Q: What does LDA+SOC give for NbScGe4 (I422)?
A: The density of states within about 0.2 eV of the Fermi energy is 0.396 states/eV per atom.